DFT results

Calculations on a near-interface N dangling bond back-bonded to two Si and one Ga for Si3N4 on polar GaN faces (1.3 Å into the amorphous Si3N4 from interface 1, the Ga face, (0001), of GaN against Si3N4, total charge 0, reaction: N-H + H′2 → N-H′ + HH′) with HSE06 (remark: one path at one site in one model; an end point may not be fully relaxed; more than one step, with one saddle converged; not checked against measurements) yield an E_a (forward) of 1.23 eV.

Calculations on Co_6 cluster adsorbed on Pt(111) (most stable isomer not lying flat on the surface) with r2SCAN+rVV10 (remark: includes a change of the slab's own moment) yield a shortest Co-Co distance in the cluster of 2.19 angstrom, a shortest bond length to surface Pt of 2.48 angstrom, a Q_Bader of the cluster of 1.88 e, a sum of the Hirshfeld spin moments of the cluster atoms of 13.4 μ_B and an E_adh (vs. isolated cluster at its as-adsorbed geometry, positive if bound) of 13.25 eV.

With HSE06, we obtain for V_O + F near the interface of a-Al2O3 on a-InGaZn4O7 (at a depth of 0.2 Å in amorphous Al2O3 from interface 1) (remark: one site in one model; a nearby site is lower; a lower state of another sort isn't counted; a lower structure may be missing; not checked against measurements) an E_bind of F (isolated-atom reference, positive = stable against loss of the atom), E_F at the amorphous InGaZn4O7 VBM of 3.13 eV, a binding energy of F relative to a free F atom (positive if bound), Fermi level at midgap of amorphous InGaZn4O7 of 4.37 eV and an energy released on binding a free F atom, with the Fermi level at the conduction-band minimum of amorphous InGaZn4O7 of 5.60 eV.

With PBE0-D3(BJ), we obtain for gaseous Pt(PMe3)4 a r(Pt-P) between the central atom and the ligand of 2.271 angstrom, an intrinsic atomic orbital partial charge on the central platinum of 0.10 e and a Bader charge of the central Pt atom of -0.64 e.

Calculations on the gas-phase dissociation Ga(EtCp)Me2 → GaMe2 + EtCp with r2SCAN-D4//ωB97X-D3(BJ) (remark: not checked against measurements) yield a D_0 of 2.77 eV.

With LC-ωPBE-D3(BJ)/SMD//B3LYP-D4, we obtain for the aqueous cleavage of the Si-O bond of Si(OSi(OH)3)F2-OSi(OH)3 (a cluster model of SiO2) by F⁻ (3 further explicit waters, etchant at 1 mol/L, an alternative to the lowest path found, associative path) (remark: this method missed its lab check) a Gibbs free energy barrier at 25 °C (largest rise from the reactants or any preceding minimum) of 56.2 kJ/mol.

Calculations on the band of the skeletal bend at Si bonded to C and three O (mixed with the antisymmetric Si-O stretch of O bonded to C and Si; one mode per cell) at the reacting site after the step O-H* + Si(nPr)(OMe)3 → O-Si(nPr)(OMe)2* + MeOH on SiO2 (amorphous, surface OH: 4.1 nm⁻²) (cell covering 1.5 square nanometres) with PBEsol (remark: not checked against measurements; one small patch, and a learned potential made the glass; the product may have lower forms; rough, from few k-points) yield an IR intensity per cell summed over both in-plane directions of 170 km/mol.

With PBEsol ΔSCF on r2SCAN+rVV10 geometries, we obtain for a surface Ru atom (bonded to 6 Al and 4 Ru, and to Cl of the adsorbate; 0.1 Å above the adsorbate-free surface's top heavy atom) beside intact adsorbed SiH3Cl on clean RuAl(110) (coverage = 1.00/nm2) (remark: its lab check passed, but had no case like this; its calibration, in a metal, may not carry over; at best metastable, as a reacted form is lower) a Ru 3d5/2 core-level binding energy (CLBE, Fermi-level reference, aligned to one measured peak) of 278.75 eV.

Calculations on t-phase Hf0.5Zr0.5O2 (P42/nmc) with 6.25% La (cation-site basis) and 1.56% compensating O vacancies (O-site basis) (in-plane lattice fixed to the polar phase's (111) plane at +3% biaxial strain, most stable orientation of this phase, one Hf15Zr15La2O63 special quasirandom structure) with LDA (remark: not checked against measurements; the tetragonal cell is distorted, and is tetragonal only on average) yield a shortest axis of the pseudocubic unit cell of 5.125 angstrom, a middle pseudocubic lattice parameter of 5.137 angstrom and a maximum pseudocubic lattice parameter of 5.167 angstrom.

Calculations on the reaction HfCp(NMe2)3 → C11H22HfN3* + H* (by C-H scission; HfCp(NMe2)3 = (cyclopentadienyl)tris(dimethylamido)hafnium) at a full inhibitor layer of pyrrole (bound by pyrrole → C4H4N* + ½ H2; 4.0 per nm²), less one molecule per cell, on clean (111) surface of copper (cell footprint 1.48 nm²) with r2SCAN+rVV10 (remark: not checked against measurements) yield an E_TS − E(separated reactants) of -0.43 eV, an activation barrier from the adsorbed state of 0.74 eV and a transition-state destabilization by the inhibitor (positive if raised), inhibited minus uninhibited surface at their respective best sites of 0.21 eV.

With harmonic transition-state theory on rev-vdW-DF2, we obtain for the reaction Al(C2H5)2* + ScI3* → Al(C2H5)2I* + ScI2* on Al/Sc-terminated Al3Sc(111) (remark: this method missed its lab check on barriers; a lower path, on which other bonds change too, may exist) a log10 k_fwd (s⁻¹ per site, unit coverages) at 200 °C of -0.6, a log10 k_fwd (s⁻¹ per site, unit coverages) at 300 °C of 1.7 and a log10 k_fwd (s⁻¹ per site, unit coverages) at 400 °C of 3.3.

With rev-vdW-DF2, we obtain for the band of the symmetric C-H stretch of CH3 bonded to N (4 modes per cell) at the reacting site after the step N-H* + Hf(NMe2)4 → N-Hf(NMe2)3* + HNMe2 on NH2/NH-terminated β-Si3N4(0001) (6.0 NH2 nm⁻², 6.0 NH nm⁻²) (cell covering 1.5 square nanometres) (remark: the product may have lower forms) a mean internuclear distance r of the bonds taking part in the stretch of 1.113 angstrom.

Calculations on a (100) slab in vacuum with 5 cation layers cleaved from bulk rock-salt ZnO (space group Fm-3m) (no adsorbates) with r2SCAN+rVV10 (remark: not checked against measurements) yield an interlayer spacing between cation layers 1 and 2 (numbered from the surface, averaged over both faces) of 2.091 angstrom and an interlayer spacing between cation layers 2 and 3 (numbered from the surface, averaged over both faces) of 2.135 angstrom.

Calculations on the aqueous cleavage of the Si-O bond of Si(CH3)3-OSi(OH)3 (a cluster model of a silylated oxide or low-k film) by HF2⁻ with NH4⁺ (3 further explicit waters, etchant at 1 mol/L, its parts already together, direct path with no adduct) with PBE0-D3(BJ)/SMD//B3LYP-D4 (remark: this method missed its lab check) yield a Gibbs free energy barrier at 25 °C (largest rise from the reactants or any preceding minimum) of 86.3 kJ/mol and a log10 of the per-bond transition state theory rate in s⁻¹ at 25 °C with 1 M preformed etchant complex of -2.3.

With DD-RSH-CAM, we obtain for the point defect C_N in ordered Ga0.125Al0.875N (Cm) (ordered alloy, lattice site 2a, coordination shell Al ×3, Ga ×1 at avg. 1.91 Å) (remark: this method missed its lab check) a (0/1+) CTL above the VBM of 1.19 eV, a donor ionization energy (0/1+) of 4.80 eV, an acceptor ionization energy (1-/0) of 2.13 eV and a (1-/0) CTL below the CBM of 3.86 eV.

Calculations on an In atom (with a share of the trapped electrons; neighbours O at 2.05, 2.24, 2.27 and 2.31 Å; nearest metal In at 3.12 Å; 1.84 Å from the defect) at an O vacancy (charge 0; the missing O was bonded to 3 In and 1 Zn; nearest metals In at 1.8 Å, Zn at 2.4 Å, In at 2.6 Å, In at 2.7 Å and In at 3.0 Å) in amorphous In-Zn oxide (In:Zn = 5:1) with LAK on r2SCAN geometries (remark: such values missed their lab check, which had only other elements; a learned potential made the glass; it may ionize in a larger cell) yield a ¹¹⁵In quadrupolar coupling constant C_Q of -200 MHz and a quadrupolar asymmetry parameter η_Q of 0.70.